The point defect Nb(Si) (6-fold site) in gamma-Si3N4 (Fd-3m, #227) (16.7% Nb) was studied in r²SCAN, where its M_tot per cell equals 1 μ_B and its maximum site-projected spin moment equals 0.523 μ_B.
Within r²SCAN, the point defect N(i)⁰ in cubic InGa6AlN8 (F-43m, #216) (32-atom cell) is found to have a M_tot per cell of 1 μ_B and a maximum site-projected spin moment of 0.478 μ_B.
Within GGA-PBEsol, the point defect Ca(Li)⁰ (site 2 of 2) in rhombohedral Li2CaPbCl6 (R3, #146) (30-atom cell) is found to have a M_tot per cell of 1 μ_B and a maximum site-projected spin moment of 0.311 μ_B.
Within GGA-PBEsol, the point defect Cd(Fe) in monoclinic MgFe2O4 (P2/m, #10) (1 in 8) is found to have a M_tot per cell of 4 μ_B and a maximum site-projected spin moment of 3.371 μ_B.
Cd substituting for Ga (site 3 of 4) in Ga2TeSe (P-1) (1 in 16) was studied in rVV10 (remark: doubtful), where its M_tot per cell equals 0.427 μ_B and its maximum site-projected spin moment equals 0.026 μ_B.
The point defect F(i)⁰ in trigonal SrMoF6 (P312, #149) (24-atom cell) was studied in GGA-PBEsol (remark: doubtful: two programs disagree under PBEsol), where its M_tot per cell equals 5 μ_B.
Within r²SCAN+rVV10, Pd substituting for Co in Mn2CoAl (F-43m) (1 in 8) (remark: doubtful: the run may have ended in a false, metastable or unconverged electronic or spin state) is found to have a M_tot per cell of 65 μ_B and a maximum site-projected spin moment of 3.740 μ_B.
Within N12, As substituting for O in AgNCO (P21/m) (1 in 8) is found to have a M_tot per cell of 1 μ_B and a maximum site-projected spin moment of 0.198 μ_B.
The point defect P(Se) (site 1 of 2) in monoclinic Mg3Se2Te (Cc, #9) (1 in 16) was studied in r²SCAN, where its M_tot per cell equals 1 μ_B and its maximum site-projected spin moment equals 0.448 μ_B.
Br substituting for S in Fe2SSe (P4mm) (1 in 8) was studied in HSE06, where its M_tot per cell equals 63 μ_B and its maximum site-projected spin moment equals 3.526 μ_B.
Within r²SCAN+rVV10, tetragonal Nb8FeCo7Si8 (P-4m2, #115) (far pair) is found to have a M_tot per cell of 2 μ_B, a maximum site-projected spin moment of 1.130 μ_B and a defect pairing energy (negative when pairing is favourable) of -0.142 eV.
Within HSE06, the point defect Co(Cu) (site 1 of 2) in orthorhombic Sr2Cu3O5 (Cmmm, #65) (1 in 12) (remark: doubtful: the run may have ended in a false, metastable or unconverged electronic or spin state) is found to have a M_tot per cell of 8 μ_B.